crystal, space group, case, theory, result, lab value
CaMgSb₂, Pmmn, "(100) surface plane, 4.4 Å thin film", DFT (r2SCAN), ionization potential (IP) 4.4 eV, -
In₄GaPAs₄, Cm, "(010) surface plane, 8.4 Å thin film", HISS, ionization potential (IP) 5.6 eV, -
WTi₂SiC₄, P3m1, -, DFT (r2SCAN), formation energy from the elements -0.1 eV/atom, -
Mn₂AlO₆, P3̄1m, -, optPBE-vdW, magnetic moment 0.6 μ_B/atom, -
RbInP, C2/m, "(010) surface plane, 6.2 Å thin film", hybrid DFT (HSE06), avg. NN distance rNN 2.763 Å; slab thickness between the outermost nuclei 5.282 Å; minimum atomic pair distance r_min 2.444 Å, -
FePd₅, Cmmm, -, MEAM (force field), shear modulus (VRH average) 47.12 GPa; Hill-averaged Young's modulus 130.1 GPa; νH 0.380; polycrystalline longitudinal elastic wave velocity vl 4.648 km s⁻¹; transverse wave speed cT in a polycrystalline solid 2.043 km s⁻¹; elastic-constant Debye temperature TD 282.1 K, -
scheelite-type USiO₄, -, -, DFT-PBEsol, density 8.144 g/cm^3; avg. NN distance rNN 1.765 Å; unit cell dimension a 4.943 Å; c lattice constant 11.02 Å; mean Si–neighbor distance (4 nearest neighbors) 1.654 Å, "USiO4 (coffinite, I41/amd): density = 7.185 g/cm³ (X-ray)"
NiSn₂, Pnma, "(010) surface plane, 8.0 Å thin film", HISS, theoretical VBM–CBM gap 0.0 eV, -